Computed values

ZrNb3Si2Ge2 in Pmm2 by PET-OMat-S (machine-learned potential) (remark: doubtful: it relaxed to a cell whose proportions differ from the given one's by over 8%) => bulk modulus K 141 GPa
GaSc4N5 in No. 160 by PET-OMat-S (machine-learned potential) => bulk modulus K 139 GPa
HfTi2NbSi8 in Pm by PET-OMAD-S (machine-learned potential) => bulk modulus K 138 GPa
NbFeBi in No. 216, on the lattice of NbFeSb by BLYP => bulk modulus K 172 GPa
Mg3ZnO4 in No. 12 by rigid-ion Morse (force field) => bulk modulus K 173 GPa
rock-salt GaAs by PBEsol => bulk modulus K 83 GPa; vs lab value: GaAs (F-43m): bulk modulus 75.5 GPa (300 K, adiabatic)
AgPAsI in No. 25 by PET-OMAD-S (machine-learned potential) (remark: doubtful: it relaxed to a cell whose proportions differ from the given one's by over 8%) => bulk modulus K 41 GPa
HfPt7Si8 in No. 6 by MACE-MPA-0 (machine-learned potential) => bulk modulus K 171 GPa
Cd4Se3Te in No. 156 by Stillinger-Weber (force field) => bulk modulus K 50 GPa
Mg5S3Se2 in No. 160 by PET-MAD-S 1.6 (machine-learned potential) => bulk modulus K 53 GPa
TaSi3C2Ge2 in No. 156 by PET-MAD-S 1.6 (machine-learned potential) => bulk modulus K 144 GPa
YSc3GaN5 in No. 160 by PET-OMat-S (machine-learned potential) => bulk modulus K 183 GPa
W2MoO9 in No. 65 by vdW-DF-cx => bulk modulus K 176 GPa
RbGaTe2 in No. 194 by MACE-MPA-0 (machine-learned potential) => bulk modulus K 27 GPa
Pb4SSe2Te in No. 47 by PET-OMat-S (machine-learned potential) => bulk modulus K 44 GPa
SnSi4C5 in No. 160 by PET-OMat-S (machine-learned potential) => bulk modulus K 179 GPa
Ni2Pt2GeSi3 in No. 6 by SevenNet-0 (machine-learned potential) => bulk modulus K 153 GPa
diamond cubic Sn by GFN1-xTB (tight binding) => bulk modulus K 59 GPa; vs lab value: bulk modulus 42.6 GPa (α (diamond cubic))
FeCoPtNi in Pmmm by EAM (force field) => bulk modulus K 185 GPa
Zr2TiSnS8 in No. 15 by PET-OMat-S+D3(BJ) (machine-learned potential) => bulk modulus K 46 GPa
YGa4N5 in C2/m by PBEsol => bulk modulus K 188 GPa
TaNbRu2 in P4/mmm by PBEsol => bulk modulus K 255 GPa
cubic Laves phase NaAu2, at 2.5 GPa by PBEsol => bulk modulus K 100 GPa
InGa3Te4 in P3m1 by PBE+D3(BJ) => bulk modulus K 26 GPa